Within HSE06, CaIrInGa$_{2}$Al(001) [Pmma] (film thickness 7.1 Å) is found to have a density of states within about 0.2 eV of the Fermi level of 0.709 states/eV per atom.

O substituting for N (site 2 of 5) in Ga2Al4N5As [Cm] (1 in 10) was studied in HSEsol, where its density of states within about 0.4 eV of the Fermi level equals 0.085 states/eV per atom.